Calculated properties

DFT-r2SCAN gives 193Ir Mössbauer spectroscopy of tetragonal HfNiIr₂ (No. 123) a quadrupole splitting (QS) at the Ir site of 1.99 mm/s, a main component V_zz of the EFG tensor at Ir of 12.9 ×10²¹ V/m² and an Ir quadrupolar asymmetry parameter η_Q of 0.15.